boron nitride (F4̄3m), B monovacancy, charge -2, spin 1/2, about C3v symmetry, nucleus: B with 4 N at 1.52 to 1.59 Å, 1.52 Å from the atom with the most spin, mean of 3 alike | HSE06 hybrid DFT (remark: in a test radical the isotropic part was over 25% off the all-electron value) | isotropic component of the boron-11 hyperfine interaction: -19.3 MHz | axial part b of the boron-11 hyperfine tensor (where A∥ = a + 2b): 2.97 MHz